Calculated properties

Formula, Space group, System, Functional, Remark, Result
diamond cubic silicon, -, "diffusion of interstitial Ni, path: the lowest for long-range travel, charge 0", r²SCAN, a rival form or path lies close; this method missed its lab check, migration volume (positive if pressure raises the barrier) -4.2 Å³; slope of the migration barrier with tensile biaxial strain in the (001) plane (minimum over orientations) 30 meV/%; slope of the migration barrier with tensile biaxial strain in the (001) plane (maximum over orientations) 35 meV/%; slope of the migration barrier with tensile strain under uniaxial stress along [110] (minimum over orientations) 11 meV/%; slope of the migration barrier with tensile strain under uniaxial stress along [110] (maximum over orientations) 22 meV/%
InGaZnO4 (IGZO), "P2/m, No. 10", "diffusion of interstitial Fe, with its cations ordered, path: the lowest for long-range travel along one line, charge +2", HSE06, a rival form or path lies close; not checked against measurements, migration volume (positive if pressure raises the barrier) -2.4 Å³
fcc silver, -, "Ag-vacancy-assisted migration of Ag-site Pd, path: the lowest for long-range travel", PBEsol, a rival form or path lies close; this method missed its lab check, migration volume (positive if pressure raises the barrier) 2.9 Å³; slope of the migration barrier with tensile biaxial strain in the (111) plane (minimum over orientations) -26 meV/%; slope of the migration barrier with tensile biaxial strain in the (111) plane (maximum over orientations) -22 meV/%; slope of the migration barrier with tensile strain under uniaxial stress along [100] (minimum over orientations) -63 meV/%; slope of the migration barrier with tensile strain under uniaxial stress along [100] (maximum over orientations) 27 meV/%
ZrSiO4, I41/amd, "As migration by the interstitial mechanism, path: the lowest for long-range travel along one line, charge -1", PBEsol, a rival form or path lies close; not checked against measurements, migration volume (positive if pressure raises the barrier) 1.6 Å³; slope of the migration barrier with tensile biaxial strain in the (001) plane -51 meV/%; slope of the migration barrier with tensile strain under uniaxial stress along [100] -24 meV/%
quartz (silica), "P3221, No. 154", "diffusion of interstitial Al, path: the lowest for long-range travel along one line, charge +3", HSE06, a rival form or path lies close; not checked against measurements, migration volume (positive if pressure raises the barrier) -9.0 Å³; slope of the migration barrier with tensile biaxial strain in the (001) plane -1 meV/%; slope of the migration barrier with tensile strain under uniaxial stress along [100] (minimum over orientations) -15 meV/%; slope of the migration barrier with tensile strain under uniaxial stress along [100] (maximum over orientations) 18 meV/%
face-centered cubic iridium, -, "Ir-vacancy-assisted migration of Ir-site Pt, path: the lowest for long-range travel", RPBE, the same calculation in PBEsol missed its lab check, migration volume (positive if pressure raises the barrier) 3.7 Å³; slope of the migration barrier with tensile biaxial strain in the (111) plane (minimum over orientations) -149 meV/%; slope of the migration barrier with tensile biaxial strain in the (111) plane (maximum over orientations) -81 meV/%; slope of the migration barrier with tensile strain under uniaxial stress along [100] (minimum over orientations) -177 meV/%; slope of the migration barrier with tensile strain under uniaxial stress along [100] (maximum over orientations) 41 meV/%
monoclinic gallium oxide, -, "diffusion of interstitial Ca, path: the lowest for long-range travel along one line, charge +2", HSE06, a rival form or path lies close; not checked against measurements, migration volume (positive if pressure raises the barrier) 3.9 Å³; slope of the migration barrier with tensile biaxial strain in the (001) plane -186 meV/%; slope of the migration barrier with tensile strain under uniaxial stress along [100] -113 meV/%
4H-SiC, P63mc, "B migration by the vacancy mechanism, path: the lowest for long-range travel within one plane, on Si's site, paired with a vacancy of Si, charge 0", DD-r²SCAN, a rival form or path lies close; not checked against measurements, migration volume (positive if pressure raises the barrier) 14.4 Å³
diamond-cubic Ge, Fd-3m, "Te migration by the vacancy mechanism, path: the lowest for long-range travel, on Ge's site, paired with a vacancy of Ge, charge -2", PBEsol, the same calculation in r2SCAN missed its lab check, migration volume (positive if pressure raises the barrier) -0.5 Å³; slope of the migration barrier with tensile biaxial strain in the (001) plane (minimum over orientations) -4 meV/%; slope of the migration barrier with tensile biaxial strain in the (001) plane (maximum over orientations) 12 meV/%; slope of the migration barrier with tensile strain under uniaxial stress along [110] (minimum over orientations) -24 meV/%; slope of the migration barrier with tensile strain under uniaxial stress along [110] (maximum over orientations) 23 meV/%
baddeleyite (zirconia), -, "diffusion of interstitial H, path: the lowest for long-range travel within one plane, charge +1", r²SCAN, a rival form or path lies close; not checked against measurements, migration volume (positive if pressure raises the barrier) 1.6 Å³; slope of the migration barrier with tensile biaxial strain in the (001) plane -1 meV/%; slope of the migration barrier with tensile strain under uniaxial stress along [100] 0 meV/%
C, Fd-3m, "F migration by the interstitial mechanism, path: the lowest for long-range travel, charge +1", HSE06, a change of spin could lower the barrier; the same calculation in r2SCAN missed its lab check, migration volume (positive if pressure raises the barrier) 1.6 Å³; slope of the migration barrier with tensile biaxial strain in the (001) plane (minimum over orientations) -169 meV/%; slope of the migration barrier with tensile biaxial strain in the (001) plane (maximum over orientations) 92 meV/%; slope of the migration barrier with tensile strain under uniaxial stress along [110] (minimum over orientations) -97 meV/%; slope of the migration barrier with tensile strain under uniaxial stress along [110] (maximum over orientations) 188 meV/%
fcc copper, -, "diffusion of interstitial C, path: the lowest for long-range travel", r²SCAN, the same calculation in PBEsol missed its lab check, migration volume (positive if pressure raises the barrier) 1.7 Å³; slope of the migration barrier with tensile biaxial strain in the (111) plane (minimum over orientations) -117 meV/%; slope of the migration barrier with tensile biaxial strain in the (111) plane (maximum over orientations) 72 meV/%; slope of the migration barrier with tensile strain under uniaxial stress along [100] (minimum over orientations) -35 meV/%; slope of the migration barrier with tensile strain under uniaxial stress along [100] (maximum over orientations) 61 meV/%
zincblende GeSi, -, "diffusion of interstitial B, an ordered alloy, path: the lowest for long-range travel, charge +1", r²SCAN, a rival form or path lies close; not checked against measurements, migration volume (positive if pressure raises the barrier) -4.8 Å³; slope of the migration barrier with tensile biaxial strain in the (001) plane (minimum over orientations) -4 meV/%; slope of the migration barrier with tensile biaxial strain in the (001) plane (maximum over orientations) 106 meV/%; slope of the migration barrier with tensile strain under uniaxial stress along [110] (minimum over orientations) -73 meV/%; slope of the migration barrier with tensile strain under uniaxial stress along [110] (maximum over orientations) 82 meV/%
corundum (alumina), -, "diffusion of interstitial P, path: the lowest for long-range travel, charge -1", PBEsol, a rival form or path lies close; not checked against measurements, migration volume (positive if pressure raises the barrier) 6.1 Å³; slope of the migration barrier with tensile biaxial strain in the (001) plane 49 meV/%; slope of the migration barrier with tensile strain under uniaxial stress along [100] (minimum over orientations) -24 meV/%; slope of the migration barrier with tensile strain under uniaxial stress along [100] (maximum over orientations) 42 meV/%
HfZrO4, Pc, "Si migration by the interstitial mechanism, an ordered alloy, path: the lowest for long-range travel along one line, charge +4", r²SCAN, a rival form or path lies close; not checked against measurements, migration volume (positive if pressure raises the barrier) -3.1 Å³; slope of the migration barrier with tensile biaxial strain in the (001) plane 137 meV/%; slope of the migration barrier with tensile strain under uniaxial stress along [100] 74 meV/%
zincblende indium phosphide, -, "diffusion of interstitial Cl, path: the lowest for long-range travel, charge +1", HSE06, the same calculation in r2SCAN missed its lab check, migration volume (positive if pressure raises the barrier) 3.0 Å³; slope of the migration barrier with tensile biaxial strain in the (001) plane (minimum over orientations) -34 meV/%; slope of the migration barrier with tensile biaxial strain in the (001) plane (maximum over orientations) 32 meV/%; slope of the migration barrier with tensile strain under uniaxial stress along [110] (minimum over orientations) -17 meV/%; slope of the migration barrier with tensile strain under uniaxial stress along [110] (maximum over orientations) 38 meV/%